Simulation summary

Task: estimate the r2SCAN result for Hf2AgZn (space group P4mm).
Answer: average net Bader charge per Ag atom -0.76 e and average net Bader charge per Zn atom -0.36 e

Q: What does r2SCAN give for PtSc6S4 (space group Cmcm)?
A: The lightness in the CIE L*a*b* color space is 74, the redness (a*) is 1, the b* coordinate in CIELAB colour space is 19 and the chroma in the CIE L*a*b* colour space is 19.

Q: What does r2SCAN give for Cu3Ag4 (space group I4mm)?
A: The interband ε_2 at 0.5 eV is 36, the interband ε_2 at 0.75 eV is 12, the interband ε_2 at 1 eV is 4.1, the interband ε_2 at 1.25 eV is 1.9, the interband ε_2 at 1.5 eV is 1.1 and the interband ε_2 at 2 eV is 2.6.

Q: What does r2SCAN give for Pt4InB (space group C2/c)?
A: The E_f is -0.34 eV atom⁻¹.

Task: estimate the r2SCAN result for Hf2VGa2 (space group P4/mbm).
Answer: magnetic moment 0.00 Bohr magnetons per atom

Task: estimate the r2SCAN result for RbH2BrF8 (space group C2/m).
Answer: EFG V_zz (Rb) -3.80 ×10²¹ V/m², asymmetry parameter of the electric field gradient at Rb 0.88, magnitude of C_Q(Rb) 12.3 MHz, highest Rb NQR frequency 6.87 MHz, EFG V_zz (H) 3.69 ×10²¹ V/m² and asymmetry parameter of the electric field gradient at H 0.00

Q: What does r²SCAN+rVV10 give for Na2LiSb (space group P63/mmc)?
A: The pressure coefficient of the band gap dE_g/dP is 120 meV/GPa, the calculated band gap volume deformation potential is -2.95 eV, the calculated change in the smallest direct energy gap per unit volumetric strain is -2.95 eV and the bulk modulus (K) is 24.6 GPa.

Q: What does r²SCAN+U give for SrV(AsO4)2 (space group C2/m)?
A: The bulk/shear modulus ratio is 1.42, the longitudinal wave velocity is 5.42 km s⁻¹, the shear wave velocity is 3.27 km s⁻¹, the average sound velocity is 3.62 km s⁻¹, the Θ_D is 452 K and the minimum lattice thermal conductivity is 1.2 W/m·K.

Q: What does r2SCAN give for Ni5Ir2Zn (space group Fmm2)?
A: The elastic stiffness C44 is 48.8 GPa, the elastic stiffness C55 is 107 GPa and the elastic stiffness C66 is 73.5 GPa.

Q: What does r2SCAN give for samsonite (Ag4MnSb2S6)?
A: The mean Mn spin magnetic moment including the spin polarization it induces is 5 μB.

Q: What does r2SCAN give for Zr10RhSnSb4 (space group I422)?
A: The average net Bader charge per Zr atom is 1.03 e, the average net Bader charge per Rh atom is -2.05 e, the average net Bader charge per Sn atom is -1.35 e and the average net Bader charge per Sb atom is -1.73 e.

Task: estimate the HSE06 result for K3Tl3CaBr8 (space group R-3m).
Answer: calculated E_g (direct) 4.36 eV, calculated band gap including spin-orbit coupling 4.11 eV and calculated smallest direct gap including spin–orbit coupling (SOC) 4.11 eV

Q: What does r2SCAN give for ordered Rb0.25Li0.75US3 (space group Im-3)?
A: The atomic volume is 24.0 Å^3/atom.

Task: estimate the r2SCAN result for Y2Zn6Ge3 (space group P-62m).
Answer: bulk elastic modulus 89 GPa

Q: What does r2SCAN give for ordered Sr0.5Ca0.5PdSn2 (space group Amm2)?
A: The mean Sr Bader volume is 19.3 Å^3, the mean Ca Bader volume is 15.2 Å^3, the mean Pd Bader volume is 23.4 Å^3 and the mean Sn Bader volume is 28.2 Å^3.

Task: estimate the r2SCAN result for VCo6Ga5 (space group Cmmm).
Answer: logarithmic derivative of the magnetic moment with respect to volume 2.15 and bulk modulus (K) 184 GPa

Q: What does r2SCAN give for FrHgF3 (space group Pm-3m)?
A: The minimum Hg–F interatomic distance is 2.31 angstrom and the minimum Fr–F interatomic distance is 3.26 angstrom.

Q: What does r2SCAN give for Y2AgO2 (space group I4/mmm)?
A: The lightness in the CIE L*a*b* color space is 56, the redness (a*) is 10, the b* coordinate in CIELAB colour space is -7 and the chroma in the CIE L*a*b* colour space is 12.

Q: What does r2SCAN give for Sr2RuNbO6 (space group I4/m)?
A: The lightness in the CIE L*a*b* color space is 60, the redness (a*) is 5, the b* coordinate in CIELAB colour space is 5 and the chroma in the CIE L*a*b* colour space is 7.

Task: estimate the r2SCAN result for Ag4AuAl (space group Cmmm).
Answer: mean Ag Bader volume 17.1 Å^3, mean Au Bader volume 22.3 Å^3 and mean Al Bader volume 10.4 Å^3

Q: What does r2SCAN give for Ti4Ni2Zn5 (space group P2/m)?
A: The Ti 3d projected DOS at the Fermi level (states/eV per Ti atom) is 1.07, the Ni 3d projected DOS at the Fermi level (states/eV per Ni atom) is 0.39 and the Zn 3d projected DOS at the Fermi level (states/eV per Zn atom) is 0.013.

Task: estimate the r²SCAN+U result for Zr11VO24 (space group Pmm2).
Answer: effective DOS N_v (T = 300 K) 7.6e+20 per cm³, splitting between the top valence band and the next same-spin band 1.27 eV and energy distance to the opposite-spin VBM 1.25 eV

Q: What does r2SCAN give for VWCr (space group I4mm)?
A: The reflectance at 450 nm is 59 %, the reflectance at 550 nm is 58 %, the reflectance at 633 nm is 57 % and the reflectance at 650 nm is 57 %.

Task: estimate the r2SCAN result for Zr4AuGeC2 (space group P-6m2).
Answer: Zr 4d projected DOS at the Fermi level (states/eV per Zr atom) 0.62, Au 5d projected DOS at the Fermi level (states/eV per Au atom) 0.078, Ge 4s projected DOS at the Fermi level (states/eV per Ge atom) 0.010, Ge 4p projected DOS at the Fermi level (states/eV per Ge atom) 0.20 and C 2p projected DOS at the Fermi level (states/eV per C atom) 0.093